[ωB97M-V//ωB97X-D3(BJ)] gas-phase dissociative ionization e⁻ + Zr(iPr)Cl3 → ZrCl3 + iPr⁺ + 2 e⁻ (remark: not checked against measurements): thermodynamic threshold energy at 0 K = 9.89 eV